Computed values

Formula & Symmetry & Theory & Mean Pd Bader volume [Å^3] & Mean C Bader volume [Å^3] & Mean H Bader volume [Å^3] & Mean Se Bader volume [Å^3] & Mean Cl Bader volume [Å^3] \\
\hline
C$_{18}$H$_{14}$Cl$_{2}$PdSe$_{2}$ & P$\bar{1}$ & r2SCAN+rVV10 & 18.6 & 11.2 & 6.3 & 22.1 & 32.4 \\